First-principles data

Sr₄Zr₃SnO₁₂ (space group No. 83) was studied in DFT-PBEsol (remark: doubtful: it includes the strain energy of another functional's geometry), where its ΔE_mix vs. I4/mcm SrSnO₃ and I4/mcm SrZrO₃ equals -11.20 meV/atom.